Within LAK, SrZn2P2 (P-3m1) is found to have a formation energy from the elements of -0.8 eV per atom. Within r2SCAN, the (110) face of chalcopyrite magnesium silicon arsenide (#122) is found to have an Ead (intact H2O, r2SCAN) of -1.37 eV.